At the HSE06+D3 level, TlInSe2 (I4/mcm) shows a magnetic moment of 0.00 μB per atom. At the DFT (r2SCAN) level, scandium nitride (Sc4N) (P2/m) (remark: the magnetic order is undecided) shows a magnetic moment of 0.30 μB per atom. At the r2SCAN+U level, Li2NiFe2O5 (C2/m) shows a magnetic moment of 1.00 μB per atom. According to r2SCAN+rVV10, zinc aluminum arsenide (Zn3AlAs3) (P4/nmm) has a magnetic moment of 0.00 μB per atom. According to r2SCAN+rVV10, hafnium iron silver arsenide (HfFe3Ag2As4) (Pm) has a magnetic moment of 0.14 μB per atom. According to DFT (r2SCAN), Nb8C (P-1) has a magnetic moment of 0.00 μB per atom. According to DFT (r2SCAN), vanadium nickel silicide (VNiSi2) (Cmmm) has a magnetic moment of 0.00 μB per atom. According to r2SCAN+rVV10, AgSiTe2 (P-1) has a magnetic moment of 0.00 μB per atom. According to DFT (PBEsol), the V-Pd-Ga compound V4PdGa3 (P-4m2) has a magnetic moment of 0.00 μB per atom. At the r2SCAN+rVV10 level, In2GeSe4 (C2/m) shows a magnetic moment of 0.00 μB per atom. According to r2SCAN+rVV10, bismuth scandium oxide (BiScO2) (R-3m) has a magnetic moment of 0.00 μB per atom. At the DFT (r2SCAN) level, Na7NbO6 (P213) shows a magnetic moment of 0.00 μB per atom. According to DFT (r2SCAN), Cu2Au4O3 (C2) (remark: the magnetic order is undecided) has a magnetic moment of 0.00 μB per atom. According to DFT (r2SCAN), Al6B (R-3) has a magnetic moment of 0.00 μB per atom. According to HSEsol, CsRbTe (P-62m) has a magnetic moment of 0.00 μB per atom. At the r2SCAN+rVV10 level, (KrF2)(ClF5) (P212121) shows a magnetic moment of 0.00 μB per atom.